Crystal & Symmetry & Functional & Result \\
\hline
monoclinic MoWS2Se2 & Cm, #8 & r2SCAN+D3(BJ) & average distance from W to its 6 nearest neighbors 2.464 Å \\
triclinic Sr2MoWO6 & P-1, #2 & r2SCAN & average distance from W to its 6 nearest neighbors 1.962 Å \\
monoclinic Y2MoWO8 & C2, #5 & r2SCAN & average distance from W to its 6 nearest neighbors 1.967 Å; average distance from Mo to its 6 nearest neighbors 2.076 Å \\